{"compound": "H interstitial near the Ge(111) interface with GeO2", "system": "2.2 Å into the amorphous GeO2 from interface 1, bonded to 1 O at charge +1, bonded to 1 O at charge -1, Fermi level at the VBM of Ge, against H2 molecules", "method": "r2SCAN", "remark": "one site in one model; not checked against measurements", "defect formation energy E_f for q = +1 [eV]": 0.00}
{"compound": "C(CC)CCHCHCH ring adsorbed on Al/Ru-terminated RuAl(110)", "method": "RPBE//rev-vdW-DF2", "remark": "the same calculation in rev-vdW-DF2 missed its lab check", "formation energy (reference species: CH4(g), H2(g)) [eV]": 10.19}
{"compound": "SiH3 on Co/Si-terminated CoSi(100) + 1.3 iPr-amd/nm² precoverage", "system": "1.56 nm² cell, iPr-amd: N,N'-diisopropylacetamidinate", "method": "optB88-vdW//rev-vdW-DF2", "remark": "the same calculation in rev-vdW-DF2 missed its lab check on clean surfaces", "formation energy (reference species: SiH4(g), H2(g)) [eV]": -1.21}
{"compound": "Me-amd adsorbed on Si-terminated NiSi2(111) precovered with 5.2 Cl per nm²", "system": "1.15 nm² cell, Me-amd: N,N'-dimethylacetamidinate", "method": "rev-vdW-DF2", "remark": "this method missed its lab check on clean surfaces", "formation energy (gas-phase references: CH4, NH3, H2) [eV]": 2.60, "shift in adsorption energy vs. the clean surface (positive if weaker) [eV]": -0.45}
{"compound": "O interstitial near the interfaces of a HfO2/SiO2/Si(110) gate stack", "system": "4.1 Å into the amorphous HfO2 from interface 3, the second interface of SiO2 with HfO2, bonded to 2 Hf + 1 O at charge 0, bonded to 3 Hf at charge -2, Fermi level at the VBM of Si, against O2 molecules", "method": "HSE06", "remark": "one site in one model; not checked against measurements", "defect formation energy E_f for q = 0 [eV]": 0.61}
{"compound": "adsorbed CHOH on Mo(110) with preadsorbed I at 5.3 atoms/nm²", "system": "lateral cell area: 1.12 nm²", "method": "optB88-vdW//rev-vdW-DF2", "remark": "the same calculation in rev-vdW-DF2 missed its lab check on clean surfaces", "formation energy (gas-phase references: CH4, H2O, H2) [eV]": 1.69}
{"compound": "Fe_i near the SiO2/Si(001) interface in model 2", "system": "1.5 Å into the Si from interface 1, bonded to 4 O at charge +2, bonded to 6 Si at charge -2, Fermi level at the VBM of Si, against bcc Fe", "method": "HSE06", "remark": "one site in one model; includes a wider rearrangement of the stack; the defect moves or rebonds away from this site; its depth differs with its charge; a hybrid's energy for a metal is a doubtful reference; not checked against measurements", "defect formation energy E_f for q = +2 [eV]": 0.90}
{"compound": "Ni(PF3) on Ni-terminated δ-Ni2Si(100) (b < a < c setting) with 15.3 Si nm⁻² preadsorbed", "system": "lateral cell area: 1.05 nm²", "method": "rev-vdW-DF2", "remark": "this method missed its lab check on clean surfaces", "E_f (vs. Ni(s), HF(g), PH3(g), H2(g)) [eV]": -2.98, "shift in adsorption energy vs. the clean surface (positive if weaker) [eV]": 0.00}
{"compound": "cyclo[C(CH3)N(CH3)SiN(CH3)] adsorbed on Ni/Si-terminated NiSi(010) (axes b < a < c)", "method": "r²SCAN+rVV10//rev-vdW-DF2", "remark": "the same calculation in rev-vdW-DF2 missed its lab check", "energy of formation from CH4(g), NH3(g), SiH4(g) and H2(g) [eV]": 3.03}
{"compound": "C interstitial near the interface of SiO2 on both c-plane faces of 4H-SiC (model no. 3)", "system": "0.6 Å into the amorphous SiO2 from interface 2, the C face, (000-1), of 4H-SiC against SiO2, bonded to 1 C + 1 O at charge +2, bonded to 1 C + 1 H + 1 O + 1 Si at charge -2, Fermi level at the VBM of 4H-SiC, against graphite", "method": "HISS", "remark": "one site in one model; includes a wider rearrangement of the stack; the defect moves or rebonds away from this site; not checked against measurements", "defect formation energy E_f for q = -1 [eV]": 5.74, "defect formation energy E_f for q = -2 [eV]": 9.23}
{"compound": "HCO adsorbed on an Ir(111) slab already carrying 2.5 Me-amd per nm²", "system": "1.61 nm² cell, Me-amd: N,N'-dimethylacetamidinate", "method": "r²SCAN+rVV10//rev-vdW-DF2", "remark": "the same calculation in rev-vdW-DF2 missed its lab check on clean surfaces", "formation energy (gas-phase references: CH4, H2O, H2) [eV]": 1.22}
{"compound": "SiH2I adsorbed on Ru/Si-terminated CsCl-type RuSi(110) precovered with 3.1 PF3 per nm²", "system": "lateral cell area: 0.97 nm²", "method": "RPBE//rev-vdW-DF2", "remark": "the same calculation in rev-vdW-DF2 missed its lab check on clean surfaces", "formation energy (gas-phase references: SiH4, HI, H2) [eV]": -0.84, "shift in adsorption energy vs. the clean surface (positive if weaker) [eV]": 0.58}
{"compound": "COOH adsorbed on Ru(0001) precovered with 2.9 CH2CHCH2 per nm²", "system": "1.02 nm² cell", "method": "r²SCAN+rVV10//rev-vdW-DF2", "remark": "the same calculation in rev-vdW-DF2 missed its lab check on clean surfaces", "formation energy (gas-phase references: H2O, CH4, H2) [eV]": 1.00, "shift in adsorption energy vs. the clean surface (positive if weaker) [eV]": -0.11}